Calculated properties

- Sn$_2$Mn$_2$Lu (space group I4/mmm): PBEsol+DMFT (remark: not the ground state) largest persistent d-electron local moment in the paramagnet 3.125 μB, maximum short-time (τ = 0) d-shell moment 3.366 μB